DFT results

orthorhombic AuLi7N2 in Cmmm, C-for-N substitution, sublattice concentration 1/12 by DFT (PBEsol) -> net spin magnetic moment per cell 1.074 μB, maximum local spin moment 0.564 μB
tavorite FeLiSO4F in P-1, neutral Li vacancy, 32-atom simulation cell by DFT (PBEsol) (remark: doubtful) -> net spin magnetic moment per cell 0.044 μB, maximum local spin moment 3.582 μB
SnGe5 in P63mc, Bi substituting for Ge (site 4 of 5), 1 in 40 by r2SCAN meta-GGA (remark: doubtful) -> net spin magnetic moment per cell 0.000 μB, maximum local spin moment 0.000 μB
trigonal V2FeAg2KO8 in P-3, neutral vanadium on the Ag site, 42-atom simulation cell by BEEF-vdW (remark: not the ground state) -> net spin magnetic moment per cell 15 μB, maximum local spin moment 3.707 μB
cubic nickel orthosilicate (Ni2SiO4) in Fd-3m, Sn-for-Ni substitution, sublattice concentration 1/8 by r2SCAN meta-GGA -> net spin magnetic moment per cell 14 μB, maximum local spin moment 1.693 μB
rhombohedral Al3Ga2In2N7 in R3m, neutral In vacancy (site 1 of 2), 42-atom simulation cell by DFT (PBEsol) -> net spin magnetic moment per cell 3 μB, maximum local spin moment 0.564 μB
Cs2UO4 in I4/mmm, Nb substituting for U, 1 in 5 by HLE16 -> net spin magnetic moment per cell 0.999 μB, maximum local spin moment 0.217 μB
ilmenite-type nickel(II) titanate, Mn-for-Ti substitution, with 7.14% manganese by vdW-DF-cx (remark: not the ground state) -> net spin magnetic moment per cell 31 μB, maximum local spin moment 2.732 μB
tetragonal SnMnLi2Se4 in I-4, neutral Se interstitial, 32-atom simulation cell by DFT (PBEsol) -> net spin magnetic moment per cell 0.000 μB, maximum local spin moment 4.147 μB
trigonal ThNa2As2 in P-3m1, neutral As vacancy, 45-atom simulation cell by r2SCAN meta-GGA (remark: doubtful) -> net spin magnetic moment per cell 0.499 μB, maximum local spin moment 0.032 μB
tetragonal GaAgGeSe4 in I-4, neutral Ga vacancy, 56-atom simulation cell by AK13 -> net spin magnetic moment per cell 1 μB, maximum local spin moment 0.310 μB
trigonal AgRbSiF6 in P312, neutral interstitial H, 27-atom simulation cell by TASK -> net spin magnetic moment per cell 1 μB, maximum local spin moment 0.283 μB
scheelite calcium tungstate, Hf-for-Ca substitution, with 25% hafnium by WC (remark: doubtful: the moment doesn't fit the electron count, so bands are partly filled on this k-mesh) -> net spin magnetic moment per cell 1.11 μB, maximum local spin moment 0.717 μB
monoclinic CoMgF5 in C2/c, Sb-for-Mg substitution, sublattice concentration 1/8 by r2SCAN meta-GGA (remark: not the ground state) -> net spin magnetic moment per cell 31 μB, maximum local spin moment 3.160 μB
monoclinic GdO2 in C2/m, S-for-O substitution (4-fold site), sublattice concentration 1/16 by MS1 -> net spin magnetic moment per cell 56 μB, maximum local spin moment 6.826 μB
cubic TlNaCs2F6 in Fm-3m, O-for-F substitution, with 16.7% oxygen by r²SCAN50 -> net spin magnetic moment per cell 1 μB, maximum local spin moment 0.917 μB
ScIn2CrS6 in R3, neutral Li interstitial, 40-atom cell by BLYP (remark: doubtful: the moment doesn't fit the electron count, so bands are partly filled on this k-mesh) -> net spin magnetic moment per cell 12.83 μB, maximum local spin moment 2.897 μB
MnGaGe in P4/nmm, Sn substituting for Ga, 1 in 8 by r2SCAN meta-GGA (remark: doubtful) -> net spin magnetic moment per cell 25.64 μB
tetragonal rutile tin dioxide, Rh-for-Sn substitution, sublattice concentration 1/16 by rSCAN -> net spin magnetic moment per cell 1 μB, maximum local spin moment 0.669 μB
monoclinic AgNCO in P2_1/m, Ca-for-Ag substitution, sublattice concentration 1/8 by rVV10 -> net spin magnetic moment per cell 1 μB, maximum local spin moment 0.237 μB
triclinic Zn5Cd5S8Te2 in P1, Sb-for-Cd substitution (site 5 of 5), sublattice concentration 1/10 by r2SCAN meta-GGA -> net spin magnetic moment per cell 1 μB, maximum local spin moment 0.305 μB
RbCl in R3m, Se substituting for Cl (site 2 of 2), 1 in 14 by DFT-LDA -> net spin magnetic moment per cell 1 μB, maximum local spin moment 0.896 μB
rhombohedral ScYO2 in R-3m, Bi-for-Sc substitution, sublattice concentration 1/7 by vdW-DF-cx (remark: doubtful: the moment doesn't fit the electron count, so bands are partly filled on this k-mesh) -> net spin magnetic moment per cell 0.945 μB, maximum local spin moment 0.079 μB
rhombohedral FeLa2LiO6 in R-3, Te-for-Fe substitution, sublattice concentration 1/4 by r2SCAN meta-GGA (remark: not the ground state) -> net spin magnetic moment per cell 8 μB, maximum local spin moment 2.225 μB